Calculations on V_Ag^0 (site 3 of 5) in Ag12InSn3 (P4/mmm) (periodic cell with 32 atoms) with vdW-DF yield a density of states within about 0.4 eV of the Fermi level of 0.342 states/eV per atom.
With LDA, we obtain for Rh3Co7(010) (Amm2) (12.8 Å slab) a work function of 4.40 eV.
With PBEsol, we obtain for La_Sr (site 1 of 2) in Ba7Sr4Ca (P-3m1) (1/16 substitution) (remark: doubtful: the moment doesn't fit the electron count, so bands are partly filled on this k-mesh) a net spin moment of the cell of 1.112 μB and a largest spin moment on one atom of 0.041 μB.
Calculations on HfZr3S6Se2 (P2/m) with optB88-vdW (remark: doubtful: it includes the strain energy of another functional's geometry) yield a formation energy of -1.82 eV/atom.
With r2SCAN, we obtain for Hf4Zr4CN (C2/m) a density of states within about 0.4 eV of the Fermi level of 0.779 states/eV per atom, a shear modulus (Hill average) of 52.51 GPa, a Young's modulus (Hill average) of 138.4 GPa, a highest zone-centre vibration of the computed cell of 594.0 cm⁻¹, an energy of mixing from Hf2Zr2N and Hf2Zr2C in the P-3m1 structure of -10.22 meV/atom and a Poisson's ratio (Hill average) of 0.318.
With HISS+SOC, we obtain for In2Ga3P4As(010) (Cm) (6.0 Å slab) an electron affinity of 4.55 eV.
Calculations on YAgSnTe3(110) (P21/m) (7.6 Å slab) with LDA (remark: doubtful: it includes the strain energy of another functional's geometry) yield a surface energy of 0.46 J/m2.
With rev-vdW-DF2+SOC, we obtain for the (100) surface of Ta4Cr (I4/m) (3.6 Å film) a work function of 4.19 eV.
Calculations on Sc4Ir3Ag (R-3m) with PET-OMat-S (machine-learned potential) (remark: without LO-TO splitting) yield a highest zone-center phonon frequency of 267 cm-1.
With DD-r2SCANH, we obtain for Ga_Cd (next to 4 S) in Mg2Cd3S4Te (I-4m2) (1/15 substitution) a largest spin moment on one atom of 0.061 μB.
Calculations on EuGa4(100) (I4/mmm) (6.5 Å slab) with PBEsol yield a surface energy of 0.86 J/m2.
With HSE06, we obtain for ordered Ga0.5Al0.5P (P21/m) a formation energy of -0.40 eV/atom.
With r2SCAN, we obtain for LaYCo2(010) (Amm2) (8.0 Å slab) a mean distance to the nearest neighbour of 2.428 Å, a distance between the film's outermost nuclei of 6.394 Å and a shortest distance between two atoms of 2.226 Å.
Calculations on Pd2In3 (C2/m) with r2SCAN yield a density of states within about 0.4 eV of the Fermi level of 0.264 states/eV per atom.
With r2SCAN, we obtain for Hf4C3N(110) (P4/mmm) (4.6 Å slab) a density of states within about 0.2 eV of the Fermi level of 0.241 states/eV per atom.
With PBEsol, we obtain for Mg2ZnCdS4 (Cm) a formation energy of -1.05 eV/atom.